First-principles data

When Sr2SiGeO6 [P21] (at the lattice parameters of Ba2SiGeO6) is calculated with PBEsol, the static permittivity is 11.0.